InSeCl [R3m] by r2SCAN+rVV10 -> energy separation to the next band at the valence band maximum 0.00 eV, smallest vertical gap to the next band up among states near the conduction band edge 2.88 eV, closest approach in energy of the top valence band to the next lower band around the VBM 0.00 eV, mean effective mass m* of the heavier charge carrier 1.08 m_e
Ar3Hg [P63/mmc] by r2SCAN+D3 -> energy separation to the next band at the valence band maximum 0.00 eV, closest approach in energy of the top valence band to the next lower band around the VBM 0.00 eV, electron DOS effective mass m*_DOS (limited) 1.93 m_e
BaMnSbF [P4/nmm] by DFT (r2SCAN) -> energy separation to the next band at the valence band maximum 0.00 eV, smallest vertical gap to the next band up among states near the conduction band edge 0.00 eV, closest approach in energy of the top valence band to the next lower band around the VBM 0.00 eV
tetragonal double perovskite Cs2AgAuCl6 by DFT (r2SCAN) -> energy separation to the next band at the valence band maximum 0.78 eV, larger of the electron and hole density-of-states effective masses 3.55 m_e